{"formula": "Ta2AlC", "sg": "P63/mmc, no. 194", "case": "rhodium in an interstitial position", "xc": "PBEsol on r²SCAN geometries", "remark": "not checked against measurements", "heat of solution of Rh from bulk rhodium [eV]": 0.33}
{"formula": "tungsten disilicide (WSi2)", "sg": "I4/mmm, no. 139", "case": "germanium atom occupying a silicon lattice site, chemical potentials bounded by the elemental phases or spontaneous vacancy formation, competing compounds not considered", "xc": "optB86b-vdW on r²SCAN geometries", "remark": "not checked against measurements; may not be converged with the cell's size", "dissolution energy of Ge from bulk Ge (W-rich) [eV]": 0.23, "dissolution energy of Ge from bulk Ge (Si-rich) [eV]": 0.69}
{"formula": "titanium carbide (TiC)", "sg": "Fm-3m, no. 225", "case": "phosphorus in an interstitial position, most stable site: P substituting for C with the C atom pushed out, P with 1 C and 6 Ti neighbours, C atoms relaxed off their lattice sites, PH3 as P source, H2 released", "xc": "r²SCAN+rVV10 on rescaled r²SCAN geometries", "remark": "not checked against measurements; the lowest interstitial has a host atom off its site, which may take a high barrier to reach; in the undisturbed crystal it would dissolve less, bind to vacancies more strongly and perhaps move faster", "solution energy without ZPE correction [eV]": 4.10, "E_sol incl. r2SCAN ZPE [eV]": 3.94}
{"formula": "tantalum nitride (TaN)", "sg": "P-6m2, no. 187", "case": "iron atom occupying a tantalum lattice site", "xc": "PBEsol on r²SCAN geometries", "remark": "not checked against measurements", "defect formation energy of dissolved Fe, chemical potentials fixed by bulk Fe and bulk Ta [eV]": 2.76}
{"formula": "amorphous SiOₓ with x = 1.5 (modelled as Si44O66)", "case": "one N2 molecule, at one cell's lowest site, centred 3.29 Å from the nearest atom of the undisturbed glass, closest contact N to O 3.18 Å", "xc": "PBE0-D3(BJ) on r²SCAN+rVV10 geometries", "remark": "not checked against measurements; the glass is a bond-switching model", "gas insertion energy E_ins (w.r.t. the free gas, negative for binding) [eV]": -0.33}
{"formula": "added Rh atom in a-GeSe2", "case": "charge -1, Fermi level at the gap centre, ⟨lowest-energy site⟩ averaged over the simulation cells", "xc": "DD-PBE0 on r²SCAN geometries", "remark": "not checked against measurements; a learned potential made the glass; the guest binds to a flaw of the glass in some cells", "insertion energy relative to an isolated Rh atom [eV]": -5.57}
{"formula": "purple plague (AuAl2)", "sg": "Fm-3m, no. 225", "case": "titanium atom occupying a gold lattice site, chemical potentials bounded by the elemental phases or spontaneous vacancy formation, competing compounds not considered", "xc": "r2SCAN", "remark": "not checked against measurements", "dissolution energy of Ti from bulk Ti (Au-rich) [eV]": 3.66, "dissolution energy of Ti from bulk Ti (Al-rich) [eV]": 2.20}
{"formula": "added Co atom in a-La2Hf2O7", "case": "charge -1, Fermi level at the gap centre, ⟨lowest-energy site⟩ averaged over the simulation cells", "xc": "r²SCAN+rVV10 on r²SCAN geometries", "remark": "not checked against measurements; a learned potential made the glass", "heat of solution relative to bulk Co [eV]": 3.48, "insertion energy relative to an isolated Co atom [eV]": -1.42}
{"formula": "divanadium nitride (V2N)", "sg": "P-31m, no. 162", "case": "gold atom occupying a nitrogen lattice site, most stable of the symmetry-inequivalent sites, chemical-potential limits from the pure elements or the onset of spontaneous vacancies, other compounds neglected", "xc": "PBEsol on r²SCAN geometries", "remark": "not checked against measurements", "dissolution energy of Au from bulk Au (V-rich) [eV]": 4.91, "dissolution energy of Au from bulk Au (N-rich) [eV]": 8.28}
{"formula": "an extra Rh atom in amorphous SiOₓ with x = 1.75", "case": "charge -1, Fermi level at mid-gap, mean over cells' lowest sites", "xc": "HSE06 on r²SCAN geometries", "remark": "not checked against measurements; the glass is a bond-switching model", "insertion energy relative to an isolated Rh atom [eV]": -1.85}
{"formula": "an extra In atom in amorphous Ta39Al14N47", "case": "relaxed from the largest voids, mean over sites", "xc": "PBEsol on r²SCAN geometries", "remark": "not checked against measurements; a learned potential made the glass", "heat of solution relative to bulk In [eV]": 2.43}
{"formula": "tungsten mononitride (WN)", "sg": "Pm-3m, no. 221", "case": "osmium in an interstitial position", "xc": "r2SCAN", "remark": "not checked against measurements; a lower, disordered structure isn't counted; a lower resting form isn't counted; it pushes an atom of W off its site", "heat of solution of Os from bulk osmium [eV]": 2.48}